Computed values

CaRu2P2 (I4/mmm) by DFT (PBEsol) => logarithmic average phonon frequency ω_log 23.3 meV, product λ⟨ω²⟩ of EPC constant and mean square phonon frequency 213 meV²